{"compound": "PbCdAgNaO4", "space_group": "I-4", "method": "SevenNet-l3i5 (machine-learned potential)", "formation energy from the elements [eV atom⁻¹]": -0.85}